Fe$_4$Co$_8$SiGe$_3$ (Pm$\bar{3}$m) by PET-OMat-S (machine-learned potential) -> V/N 11.6 Å³ per atom
cadmium cobalt mercury telluride Cd$_2$CoHgTe$_4$ (Pmm2) by GGA-PBEsol (remark: doubtful: it relaxed to a cell whose proportions differ from the given one's by over 8%) -> V/N 31.2 Å³ per atom
intermetallic Pt$_2$GaSn (Fdd2) by GGA-PBEsol (remark: without LO-TO splitting) -> maximum zone-center phonon frequency (no LO-TO splitting) 221 1/cm
intermetallic IrPtNi$_2$Al$_4$ (I4mm) by HSE -> V/N 13.0 Å³ per atom
strontium silver arsenide SrAgAs (P$\bar{6}$m2) by PET-OMAD-S (machine-learned potential) (remark: without LO-TO splitting) -> maximum zone-center phonon frequency (no LO-TO splitting) 190 1/cm
rhombohedral lithium nickel oxide, under an applied pressure of 8 GPa by r²SCAN -> V/N 7.9 Å³ per atom
NiIr2Cu3 (Pmmm) by HSE -> Debye characteristic temperature from elastic data 324.4 K
ordered NbS$_{1.5}$Te$_{0.5}$, freestanding sheet, +1.6% uniaxial strain along the shortest lattice vector, other dimensions fixed by r²SCAN+rVV10 -> DOS near E$_F$ (about ±0.2 eV) 0.727 states/eV per atom
C$_5$H$_4$I$_2$OS$_2$ (C2/c) by r²SCAN+D3(BJ) -> avg. 1NN shell distance (I site) 2.199 Å
C2F3N (P21/c), at 1.5 GPa by GAM -> calculated smallest valence-to-conduction band gap at the same k-point 6.948 eV
intermetallic Mn$_2$CoIn (F$\bar{4}$3m) by GGA-PBEsol (remark: doubtful) -> V/N 13.3 Å³ per atom
Zr3TiSe (Pm-3m) by N12 -> heat of formation 0.00 eV atom⁻¹